## ZrCp(NMe2)3 adsorbed on fluorinated α-Al2O3(0001), with 15.3 bridging F per nm², coverage 0.73 per nm², intact
ωB97M-V//r2SCAN+rVV10 results
remark: not checked against measurements
adsorption energy, defined as E(adsorbate/surface) − E(surface) − E(free adsorbate): -0.68 eV

## CF2/Si(100)-(2×1)-F (one F bonded to each dimer atom), coverage 0.85 × 10¹⁴ cm⁻², molecular state
rev-vdW-DF2//r2SCAN+rVV10 results
remark: not checked against measurements; at best metastable, as a reacted form is lower in r2SCAN+rVV10
adsorption energy, defined as E(adsorbate/surface) − E(surface) − E(free adsorbate): -0.27 eV

## CH2CCH2 on the (321) surface of molybdenum
optB88-vdW//rev-vdW-DF2 results
remark: the same calculation in rev-vdW-DF2 missed its lab check
energy of adsorption (negative = exothermic): -2.80 eV
energy of formation from CH4(g) and H2(g): 1.84 eV

## GaMe3 adsorbed on amorphous Si3N4 with 4.3 NH2 and 4.3 NH per nm², coverage 0.86 × 10¹⁴ cm⁻², molecular state
RPBE-D3//r2SCAN+rVV10 results
remark: not checked against measurements; one small patch, and a learned potential made the glass; the surface is metastable, as it has a lower form
adsorption energy, defined as E(adsorbate/surface) − E(surface) − E(free adsorbate): -1.10 eV

## Hf(NMe2)4 adsorbed on chlorinated rutile TiO2(110), with 2.6 terminal Cl and 2.6 bridging Cl per nm², coverage 0.87 per nm², intact
HSE06-D3//r2SCAN+rVV10 results
remark: not checked against measurements; the program warned about an electronic state; partly dissociated, with a bond stretched by over 18%; the gap nearly closes, so it's sensitive to the cell and method; depends on the slab's thickness; at best metastable, as a reacted form is lower in r2SCAN+rVV10
adsorption energy, defined as E(adsorbate/surface) − E(surface) − E(free adsorbate): -1.26 eV

## AlMe2(OiPr) adsorbed on bare cubic TaN(100), distorted, coverage 0.65 × 10¹⁴ cm⁻², molecular state
r2SCAN+rVV10 results
remark: this method missed its lab check; the thin slab distorts; counts from the monomer, though the vapour can be largely dimers; the surface is metastable, as it has a lower form
adsorption energy, defined as E(adsorbate/surface) − E(surface) − E(free adsorbate): -3.40 eV

## ZnEt2 adsorbed on Ru(0001), with a full layer of H in fcc hollows, coverage 0.63 × 10¹⁴ cm⁻², molecular state
vdW-DF2 results
remark: not checked against measurements
adsorption energy, defined as E(adsorbate/surface) − E(surface) − E(free adsorbate): -0.48 eV

## AlH(CH3)Br(ads) on Al3Ti(110) with Al termination
rev-vdW-DF2 results
remark: this method missed its lab check
energy of adsorption (negative = exothermic): -1.84 eV
formation energy (reference phases: Al(s), HBr(g), CH4(g), H2(g)): -1.86 eV

## HI adsorbed on α-cristobalite SiO2(101) with a mixed termination of 2.4 trimethylsiloxy and 2.4 OH nm⁻², coverage 0.61 × 10¹⁴ cm⁻², molecular state
RPBE-D3//r2SCAN+rVV10 results
remark: not checked against measurements; one of several forms of this termination
adsorption energy, defined as E(adsorbate/surface) − E(surface) − E(free adsorbate): -0.28 eV

## GaMe3 adsorbed on bare C54-TiSi2(001), coverage 0.64 × 10¹⁴ cm⁻², molecular state
optB88-vdW results
remark: not checked against measurements; the thin slab distorts; the surface is metastable, as it has a lower form; at best metastable, as a reacted form is lower in r2SCAN+rVV10
adsorption energy, defined as E(adsorbate/surface) − E(surface) − E(free adsorbate): -1.42 eV

## AsH3 on the bare iridium (111) surface, coverage 0.98 × 10¹⁴ cm⁻², molecular state
rev-vdW-DF2 results
remark: the same calculation in r2SCAN+rVV10 missed its lab check; at best metastable, as a reacted form is lower in r2SCAN+rVV10
adsorption energy, defined as E(adsorbate/surface) − E(surface) − E(free adsorbate): -1.35 eV

## GaMe3 adsorbed on hydroxylated monoclinic ZrO2(-111), with 4.5 bridging OH per nm², coverage 0.75 per nm², intact
r2SCAN+rVV10 results
remark: not checked against measurements; a bond of the surface opens
adsorption energy, defined as E(adsorbate/surface) − E(surface) − E(free adsorbate): -1.37 eV

## tricarbonyl(1,3-cyclohexadiene)ruthenium adsorbed on TiN(111), with a full layer of NH in the places of the next N, coverage 1.08 × 10¹⁴ cm⁻², molecular state
rev-vdW-DF2 results
remark: not checked against measurements; an idealized termination
adsorption energy, defined as E(adsorbate/surface) − E(surface) − E(free adsorbate): -0.55 eV

## Te(tBu)2 adsorbed on bare Cu(111), coverage 0.67 × 10¹⁴ cm⁻², molecular state
vdW-DF2 results
remark: the same calculation in r2SCAN+rVV10 missed its lab check
adsorption energy, defined as E(adsorbate/surface) − E(surface) − E(free adsorbate): -0.90 eV

## adsorbed SiCl4 on Co/Si-terminated CoSi(100)
rev-vdW-DF2 results
remark: this method missed its lab check
energy of adsorption (negative = exothermic): -0.63 eV
formation energy referenced to gas-phase HCl, SiH4 and H2: -3.79 eV

## Hf(MeCp)2Me(OMe) adsorbed on amorphous Si2N2O with 1.7 NH2, 3.4 OH and 3.4 NH per nm², coverage 0.85 × 10¹⁴ cm⁻², molecular state
RPBE-D3//r2SCAN+rVV10 results
remark: not checked against measurements; one small patch, and a learned potential made the glass; the surface is metastable, as it has a lower form
adsorption energy, defined as E(adsorbate/surface) − E(surface) − E(free adsorbate): -1.10 eV

## Al(EtCp) adsorbed on Al-terminated RuAl(100)
optB88-vdW//rev-vdW-DF2 results
remark: the same calculation in rev-vdW-DF2 missed its lab check
energy of adsorption (negative = exothermic): -1.03 eV
E_form (ref. Al(s), CH4(g), H2(g)): 6.69 eV

## NMe3 adsorbed on amorphous HfO2 with 6.7 OH per nm², coverage 0.84 × 10¹⁴ cm⁻², molecular state
RPBE-D3//r2SCAN+rVV10 results
remark: not checked against measurements; one small patch, and a learned potential made the glass
adsorption energy, defined as E(adsorbate/surface) − E(surface) − E(free adsorbate): -1.05 eV

## RuCp2 adsorbed on bare wurtzite ZnO(10-10), coverage 0.75 × 10¹⁴ cm⁻², molecular state
rev-vdW-DF2//r2SCAN+rVV10 results
remark: not checked against measurements
adsorption energy, defined as E(adsorbate/surface) − E(surface) − E(free adsorbate): -0.83 eV

## AlH2Cl adsorbed on Al/Co-terminated CoAl(110)
RPBE//rev-vdW-DF2 results
remark: the same calculation in rev-vdW-DF2 missed its lab check
energy of adsorption (negative = exothermic): -2.95 eV
E_form (ref. Al(s), HCl(g), H2(g)): -3.16 eV

## AlMe3 adsorbed on bare tetragonal SrTiO3(001), TiO2-ended, coverage 0.83 × 10¹⁴ cm⁻², molecular state
RPBE-D3//r2SCAN+rVV10 results
remark: not checked against measurements; the real surface's reconstruction is left out; counts from the monomer, though the vapour can be largely dimers; at best metastable, as a reacted form is lower in r2SCAN+rVV10
adsorption energy, defined as E(adsorbate/surface) − E(surface) − E(free adsorbate): -2.05 eV

## O2/hydroxylated bixbyite In2O3(111), bridging OH density 3.4 nm⁻², coverage 0.56 × 10¹⁴ cm⁻², molecular state
ωB97M-V//r2SCAN+rVV10 results
remark: not checked against measurements
adsorption energy, defined as E(adsorbate/surface) − E(surface) − E(free adsorbate): -0.20 eV

## AlH(CH3)F adsorbed on Al-terminated Al3Ta(110)
r2SCAN+rVV10//rev-vdW-DF2 results
remark: the same calculation in rev-vdW-DF2 missed its lab check
energy of adsorption (negative = exothermic): -2.32 eV
formation energy (reference phases: Al(s), CH4(g), HF(g), H2(g)): -2.49 eV

## adsorbed SiF4 on Ni/Si-terminated NiSi(111)
rev-vdW-DF2 results
remark: this method missed its lab check
energy of adsorption (negative = exothermic): -0.22 eV
formation energy referenced to gas-phase HF, SiH4 and H2: -5.37 eV